Calculated properties

r²SCAN predicts that a (001)-oriented surface of ZrGa₃ (No. 139) has a surface energy of 1.2 J/m². r²SCAN gives a (010)-oriented surface of Ta₂V₃S₈ (No. 12) a surface energy of 0.7 J/m². r²SCAN predicts that a (10-10)-oriented surface of NaBe₆Sc₄Si₁₂O₃₆ (No. 175) has a surface energy of 1.4 J/m². r²SCAN predicts that a (10-17)-oriented surface of Zr₄V₂W₃Re₃ (No. 166) has a surface energy of 3.1 J/m². r²SCAN predicts that a (111)-oriented surface of YPd₂ (No. 227) has a surface energy of 1.4 J/m². r²SCAN predicts that the (10-10) surface of ThPdIn (P-62m) has a surface energy of 1.4 J/m². r2SCAN+rVV10 predicts that a (0001)-oriented surface of TlZr₂AsSe₂ (No. 164) has a surface energy of 0.4 J/m². r²SCAN predicts that the (102) surface of BaIrTe3 (Pnma) has a surface energy of 0.5 J/m².